Computed values

At the PET-OMAD-S (machine-learned potential) level, In8P3NAs4 (R3m) shows a shear sound speed (polycrystalline) of 2.235 km/s and a Debye temperature derived from elastic moduli of 253.2 K. According to PBEsol, PtCs2ClF5 (I4mm) has a shear sound speed (polycrystalline) of 1.192 km/s and a Debye temperature derived from elastic moduli of 141.4 K. At the PET-OMAD-S (machine-learned potential) level, In2Al2CdMgS8 (Imm2) shows a shear sound speed (polycrystalline) of 2.623 km/s and a Debye temperature derived from elastic moduli of 319.3 K. According to SevenNet-0+D3(BJ) (machine-learned potential), In4CdMgO8 (F-43m) has a shear sound speed (polycrystalline) of 2.581 km/s and a Debye temperature derived from elastic moduli of 361.8 K. According to PET-MAD-S 1.6 (machine-learned potential), Pt2PdCs2S4 (C2/m) has a shear sound speed (polycrystalline) of 1.347 km/s and a Debye temperature derived from elastic moduli of 148.9 K. At the MACE-MPA-0 (machine-learned potential) level, Pt6CaSrO8 (Pm-3) shows a shear sound speed (polycrystalline) of 2.256 km/s and a Debye temperature derived from elastic moduli of 323.9 K. According to Stillinger-Weber (force field), CdZnHg2Te4 (I-42m) has a shear sound speed (polycrystalline) of 1.567 km/s and a Debye temperature derived from elastic moduli of 164.2 K. At the MACE-MPA-0 (machine-learned potential) level, NbTaY2O8 (P2) shows a shear sound speed (polycrystalline) of 3.124 km/s and a Debye temperature derived from elastic moduli of 445.5 K. According to PET-OMAD-S+D3(BJ) (machine-learned potential), KNaAlGaTe4 (I222) has a shear sound speed (polycrystalline) of 1.859 km/s and a Debye temperature derived from elastic moduli of 204.3 K. At the Tersoff (force field) level, SiC7 (P-43m) shows a shear sound speed (polycrystalline) of 10.19 km/s and a Debye temperature derived from elastic moduli of 1760 K. According to PET-OMAD-S (machine-learned potential), GaAlY2Sc4N8 (Fmmm) has a shear sound speed (polycrystalline) of 4.893 km/s and a Debye temperature derived from elastic moduli of 716.8 K. According to SevenNet-l3i5 (machine-learned potential), ZrSnHf4O12 (I222) has a shear sound speed (polycrystalline) of 1.675 km/s and a Debye temperature derived from elastic moduli of 192.9 K. At the MACE-MPA-0 (machine-learned potential) level, GaAl5Nb2 (C222) shows a shear sound speed (polycrystalline) of 4.625 km/s and a Debye temperature derived from elastic moduli of 611.2 K. At the PET-OMat-S (machine-learned potential) level, In2Au2CuAg3 (Pmm2) shows a shear sound speed (polycrystalline) of 1.007 km/s and a Debye temperature derived from elastic moduli of 128.0 K. According to PET-OMat-S (machine-learned potential), In4Ag6AuNi (Cm) has a shear sound speed (polycrystalline) of 1.335 km/s and a Debye temperature derived from elastic moduli of 169.2 K. At the SevenNet-l3i5 (machine-learned potential) level, Rh3Li2NaO6 (C2/m) shows a shear sound speed (polycrystalline) of 2.659 km/s and a Debye temperature derived from elastic moduli of 408.1 K. According to PET-OMat-S (machine-learned potential), CaSr2AsBr3 (P4/mmm) has a shear sound speed (polycrystalline) of 2.324 km/s and a Debye temperature derived from elastic moduli of 237.0 K. According to MACE-MPA-0 (machine-learned potential), PtRbCsCl6 (F-43m) has a shear sound speed (polycrystalline) of 1.293 km/s and a Debye temperature derived from elastic moduli of 133.7 K. At the MACE-MPA-0 (machine-learned potential) level, PbSnCa4O8 (P2/m) shows a shear sound speed (polycrystalline) of 3.255 km/s and a Debye temperature derived from elastic moduli of 449.1 K. According to EAM (force field), Mo2W3Ta (Amm2) has a shear sound speed (polycrystalline) of 2.840 km/s and a Debye temperature derived from elastic moduli of 373.9 K. At the PBE level, ZnMg3O4 (Pm-3m) shows a shear sound speed (polycrystalline) of 4.899 km/s and a Debye temperature derived from elastic moduli of 756.0 K. According to MACE-MPA-0 (machine-learned potential), Mg4CaSr (P63mc) has a shear sound speed (polycrystalline) of 2.856 km/s and a Debye temperature derived from elastic moduli of 304.1 K. At the MACE-MPA-0 (machine-learned potential) level, Ge4ZrNbTi2O16 (I222) shows a shear sound speed (polycrystalline) of 3.428 km/s and a Debye temperature derived from elastic moduli of 498.5 K. At the PET-MAD-S 1.6+D3(BJ) (machine-learned potential) level, RbCsSb4S8 (P1) (remark: doubtful: it relaxed to a cell whose proportions differ from the given one's by over 8%) shows a shear sound speed (polycrystalline) of 1.609 km/s and a Debye temperature derived from elastic moduli of 176.0 K.